Simulation summary

crystal, space group, theory, net spin moment [Bohr magnetons per atom]
cerium diantimonide, Cmce, r2SCAN+rVV10, 0.29